With LC-ωPBE-D3(BJ)/SMD//B3LYP-D4 with no outer waters, we obtain for the aqueous equilibrium [Si(OH)4] + C6H8O7 ⇌ [Si(C6H6O7)(OH)2(H2O)] + H2O (ligand, in any protonation state: citrate) (remark: not checked against measurements, and ωB97M-V/SMD's mean absolute error on binding constants is 8.1 log units) a base-10 logarithm of the equilibrium constant at 25 °C of -2.4.

With ωB97M-V/SMD//B3LYP-D4 with 12 explicit outer waters, we obtain for the aqueous equilibrium [SiO2(OH)2]²⁻ + C2H5NO2 + H2O ⇌ [Si(C2H4NO2)(OH)5]²⁻ (ligand, in any protonation state: glycinate) (remark: not checked against measurements, and ωB97M-V/SMD's mean absolute error on binding constants is 1.8 log units) a base-10 logarithm of the equilibrium constant at 25 °C of -7.6 and a standard Gibbs free energy change for the reaction at 25 °C of 43.3 kJ/mol.

Calculations on [MoO$_2$(OH)$_2$(H$_2$O)](aq) + C$_6$H$_6$O$_2$(aq) = [MoO$_2$(C$_6$H$_5$O$_2$)(OH)(H$_2$O)](aq) + H$_2$O (ligand, in any protonation state: catecholate) with r²SCAN-D4/SMD//B3LYP-D4 with 12 explicit outer waters (remark: not checked against measurements, and ωB97M-V/SMD's mean absolute error on binding constants is 1.8 log units) yield a base-10 logarithm of the equilibrium constant at 25 °C of 7.4.

Calculations on [WF$_4$(OH)(H$_2$O)](aq) + HF(aq) = [WF$_5$(H$_2$O)](aq) + H$_2$O with r²SCAN-D4/SMD//B3LYP-D4 with no outer waters (remark: not checked against measurements, and ωB97M-V/SMD's mean absolute error on binding constants is 8.1 log units) yield a base-10 logarithm of the equilibrium constant at 25 °C of 2.5.

Calculations on the aqueous equilibrium [Si(OH)4] + C3H6O3 ⇌ [Si(C3H5O3)(OH)3] + H2O (ligand, in any protonation state: L-lactate) with ωB97M-V/SMD//B3LYP-D4 with 12 explicit outer waters plus a DLPNO-CCSD(T) correction found without them (remark: not checked against measurements, and ωB97M-V/SMD's mean absolute error on binding constants is 1.8 log units) yield a base-10 logarithm of the equilibrium constant at 25 °C of -2.7.

Calculations on TaO(OH)$_3$(H$_2$O)$_2$(aq) + H⁺ + CH$_3$O$_3$S⁻ = Ta(CH$_3$O$_3$S)(OH)$_4$(H$_2$O)(aq) + H$_2$O (ligand, in any protonation state: methanesulfonate) with ωB97M-V/SMD//B3LYP-D4 with no outer waters and a literature proton hydration energy (remark: not checked against measurements, and ωB97M-V/SMD's mean absolute error on binding constants is 8.1 log units) yield a base-10 logarithm of the equilibrium constant at 25 °C of 3.5 and a standard Gibbs free energy change for the reaction at 25 °C of -19.9 kJ/mol.

With PBE0-D3(BJ)/SMD//B3LYP-D4 with 12 explicit outer waters, we obtain for the aqueous equilibrium [SiO(OH)3]⁻ + C7H6O3 ⇌ [Si(C7H4O3)(OH)3]⁻ + H2O (ligand, in any protonation state: salicylate) (remark: not checked against measurements, and ωB97M-V/SMD's mean absolute error on binding constants is 1.8 log units) a base-10 logarithm of the equilibrium constant at 25 °C of -0.1.

Calculations on [Zr(OH)$_4$(H$_2$O)$_2$](aq) + C$_2$H$_2$O$_4$(aq) = [Zr(C$_2$O$_4$)(OH)$_2$(H$_2$O)$_3$](aq) + H$_2$O (ligand, in any protonation state: oxalate) with ωB97M-V/C-PCM//B3LYP-D4 with no outer waters (remark: not checked against measurements, and ωB97M-V/SMD's mean absolute error on binding constants is 8.1 log units) yield a base-10 logarithm of the equilibrium constant at 25 °C of 13.4.

With DLPNO-CCSD(T)/CBS//B3LYP-D4 plus ωB97M-V/SMD solvation with no outer waters, we obtain for the aqueous ligand substitution [B(OH)$_4$]⁻ + C$_2$H$_4$O$_2$ → [B(C$_2$H$_3$O$_2$)(OH)$_3$]⁻ + H$_2$O (ligand, in any protonation state: acetate) (remark: not checked against measurements, and ωB97M-V/SMD's mean absolute error on binding constants is 8.1 log units) a base-10 logarithm of the equilibrium constant at 25 °C of 3.4.

With ωB97M-V/C-PCM//B3LYP-D4 with no outer waters, we obtain for the aqueous equilibrium [Ti(OH)4(H2O)2] + C7H6O3 ⇌ [Ti(C7H4O3)(OH)2(H2O)2] + 2 H2O (ligand, in any protonation state: salicylate) (remark: not checked against measurements, and ωB97M-V/SMD's mean absolute error on binding constants is 8.1 log units) a base-10 logarithm of the equilibrium constant at 25 °C of 6.3.

Calculations on the aqueous ligand substitution [Hf(OH)$_4$(H$_2$O)$_2$] + H⁺ + Cl⁻ → [HfCl(OH)$_3$(H$_2$O)$_2$] + H$_2$O with DLPNO-CCSD(T)/CBS//B3LYP-D4 plus ωB97M-V/SMD solvation with no outer waters and a literature proton hydration energy (remark: not checked against measurements, and ωB97M-V/SMD's mean absolute error on binding constants is 8.1 log units) yield a base-10 logarithm of the equilibrium constant at 25 °C of 12.2.

Calculations on ligand substitution in aqueous medium ([Ti(OH)$_4$(H$_2$O)$_2$] + C$_6$H$_5$NO$_2$ ⇄ [Ti(C$_6$H$_4$NO$_2$)(OH)$_3$(H$_2$O)] + 2 H$_2$O) (ligand, in any protonation state: picolinate) with LC-ωPBE-D3(BJ)/SMD//B3LYP-D4 with no outer waters (remark: not checked against measurements, and ωB97M-V/SMD's mean absolute error on binding constants is 8.1 log units) yield a base-10 logarithm of the equilibrium constant at 25 °C of 11.2.